Calculated properties

According to LAK, a (100)-oriented surface of SnPb4SSe4 (I4/m, tetragonal) (9.5 Å thick layer) has a computed band gap of 1.35 eV.

At the HISS level, CoRuTi2Si2 (Pmn21, orthorhombic) shows a computed band gap of 0.00 eV.